formula	space group	case	experiment	method	work function [eV]
Eu4H9 (europium hydride)	I4/mmm	(1 1 2) surface	-	r²SCAN	3.4
GdNiSi2 (gadolinium nickel silicide)	Cmcm	(0 0 1) surface	-	r²SCAN	4.1
A15 Mo3Ge	Pm-3n	(210) surface	-	r²SCAN	4.4
(1 1 1) intermetallic Nd2Au5Zn5 surface	Pmmm	-	-	r²SCAN	4.2
(1 1 4) ordered W0.4Mo0.6 surface	I4/mmm	-	-	r²SCAN	4.0
(0 1 1) intermetallic YPdCu surface	Cmcm	-	-	r²SCAN	3.3
(3 1 2) intermetallic Ta2Cu surface	I4/mcm	-	-	r²SCAN	4.3
(0001) corundum-type Ti2O3 surface	-	-	Ti2O3 (R-3c): work function = 3.9 eV (single crystal, (10-12) face, UHV cleaved)	r2SCAN+rVV10	3.5